Computed values

HBr on GaN(10-10) with NH2 on all top Ga sites and H on all top N sites, one per site, coverage 1.01 per nm², reacted: split into Br (unbound) and H (on N), 1 Br-H bond opened by RPBE-D3//r2SCAN+rVV10 (remark: not checked against measurements; other products may be lower) → reactive adsorption energy from the gas (negative if exothermic) -1.71 eV
AlEt3 adsorbed on fluorinated anatase TiO2(101), with 5.2 terminal F and 5.2 bridging F per nm², coverage 0.86 per nm², reacted: split into AlC2H5 (on F) and C4H10 (unbound), 2 Al-C bonds opened and 1 C-C bond formed by rev-vdW-DF2//r2SCAN+rVV10 (remark: not checked against measurements; electrons probably enter the slab's conduction band, so it's sensitive to the cell and method; counts from the monomer, though the vapour can be largely dimers; other products may be lower) → reactive adsorption energy from the gas (negative if exothermic) -4.20 eV